1. Si (elemental silicon), tellurium on a lattice site: G0W0 from r²SCAN + r²SCAN relaxation energies (remark: not converged with the cell's size; not checked against measurements) (+/2+) thermodynamic transition level above the valence band edge 0.75 eV; vs observed: Si (Fd-3m): defect level above the valence band 0.73 eV (for Te, double donor, Te+/Te2+ (A-center), optical threshold, approximate, photo-ESR)